Simulation summary

Within LDA+SOC, ScZr$_{8}$ intermetallic in P6/mmm, no. 191 is found to have a DOS near E$_{F}$ (about ±0.2 eV) of 0.772 states/eV per atom.